Simulation summary

formula & space group & method & result \\
\hline
MgHfNbC & P2/m & MACE-MPA-0 (machine-learned potential) & arithmetic mean of the Voigt and Reuss shear moduli 50.93 GPa; modulus of elasticity (Hill average) 131.7 GPa; Poisson's ratio (Hill) 0.293; aggregate compressional wave velocity V$_{P}$ 4.840 km s⁻¹; aggregate shear-wave velocity V$_{S}$ 2.619 km s⁻¹; θ$_{D}$ from elastic constants 337.1 K \\
Ta$_{6}$PtAl & Pm$\bar{3}$ & MACE-MPA-0 (machine-learned potential) & arithmetic mean of the Voigt and Reuss shear moduli 93.18 GPa; modulus of elasticity (Hill average) 242.0 GPa; elastic tensor component C$_{11}$ 355.3 GPa; elastic tensor component C$_{12}$ 122.9 GPa; elastic tensor component C$_{44}$ 80.35 GPa; Poisson's ratio (Hill) 0.299 \\